At the r²SCAN level, Ta at the [001] Σ13 (510) symmetric tilt grain boundary in bcc Mo (most compressed Mo substitutional site, solute coverage 1/0.76 nm⁻²) (remark: this method missed its lab check) shows an E_seg vs. substitutional solute in bulk Mo (E_seg < 0: segregation favored) of 0.30 eV.